Simulation summary

According to PET-OMat-S (machine-learned potential), orthorhombic As1 Mg2 N3 (Cmc2$_{1}$, No. 36) (under +3.38% shear between [100] and [001]) has a strain-induced change in total energy of 3.446 meV atom⁻¹ and a shearing stress (τ) of 2.623 GPa. At the HISS level, MgCdGe (F-43m) (+2.25% uniaxial strain along [111]) (remark: doubtful: the result may have an error that comes from the set-up or the analysis) shows a strain-induced change in total energy of 4.728 meV atom⁻¹ and an applied uniaxial stress (σ > 0 for tension) of 2.879 GPa.